Q: What does HSE06-D3//r2SCAN+rVV10 give for OH adsorbed on hydroxylated α-Al2O3(0001), with 5.1 terminal OH and 5.1 bridging OH per nm² (coverage 0.73 per nm², reacted: OH2 (with H from the surface, on Al)) (remark: not checked against measurements; other products may be lower)?
A: The ΔE_ads, reactive, from the gas phase (exothermic < 0) is -1.19 eV.

Task: estimate the rev-vdW-DF2//r2SCAN+rVV10 result for AlEt3 adsorbed on bare GaN(10-10) (coverage 1.01 per nm², reacted: split into AlC2H5 (on Ga and N) and 2 × C2H5 (on Ga), 2 Al-C bonds opened) (remark: not checked against measurements; counts from the monomer, though the vapour can be largely dimers; other products may be lower).
Answer: ΔE_ads, reactive, from the gas phase (exothermic < 0) -3.47 eV

Q: What does RPBE-D3//r2SCAN+rVV10 give for ZrCp(NMe2)3 adsorbed on Si(100)-(2×1), with one F on each dimer atom (coverage 0.85 per nm², reacted: split into ZrC9H17N2F (with F from the surface, on F) and C2H6N (on Si), 1 Zr-N bond opened) (remark: not checked against measurements; other products may be lower)?
A: The ΔE_ads, reactive, from the gas phase (exothermic < 0) is -1.43 eV.

Task: estimate the r2SCAN+rVV10 result for MoCl5 adsorbed on hydroxylated bixbyite Y2O3(111) with 3.1 × 10¹⁴ bridging OH per cm² (coverage 0.52 per nm², reacted: split into MoOCl4 (with O from the surface, on Y) and Cl (on Y), 1 Mo-Cl bond opened) (remark: not checked against measurements; other products may be lower).
Answer: ΔE_ads, reactive, from the gas phase (exothermic < 0) -4.49 eV

Q: What does ωB97M-V//r2SCAN+rVV10 give for Zr(NEtMe)4 adsorbed on hydroxylated β-Ga2O3(010), with 5.8 terminal OH and 5.8 bridging OH per nm² (coverage 0.49 per nm², reacted: ZrC12H34N4 (with H2 from the surface, on O)) (remark: not checked against measurements; other products may be lower)?
A: The ΔE_ads, reactive, from the gas phase (exothermic < 0) is -3.03 eV.

Q: What does rev-vdW-DF2//r2SCAN+rVV10 give for SiMe3Cl adsorbed on hydroxylated monoclinic ZrO2(001), with 7.5 bridging OH per nm² (coverage 0.93 per nm², reacted: split into SiC3H9 (on O) and Cl (on Zr), 1 Si-Cl bond opened) (remark: not checked against measurements; other products may be lower)?
A: The ΔE_ads, reactive, from the gas phase (exothermic < 0) is -1.02 eV.

Q: What does HSE06-D3//r2SCAN+rVV10 give for acetylacetone (enol) adsorbed on bare anatase TiO2(001) (coverage 0.78 per nm², reacted: split into C5H7O2 (on O and Ti) and H (on O), 1 O-H bond opened) (remark: the real surface's reconstruction is left out; the surface is metastable, as it has a lower form; other products may be lower)?
A: The ΔE_ads, reactive, from the gas phase (exothermic < 0) is -3.49 eV.